{"formula": "ZrLa₂CaO₆", "sg": "R3", "xc": "r²SCAN", "density ρ [g/cm^3]": 5.44, "E_hull (compound itself excluded from the hull) [meV per atom]": 76, "cohesive energy (E_coh) [eV atom⁻¹]": 6.85}